{"formula": "zinc-blende GaAs", "sg": "F-43m", "case": "Nb on Ga's site, charge +1, 1 unpaired electron", "xc": "r2SCAN", "displacement of Nb from the lattice site [Å]": 0.00}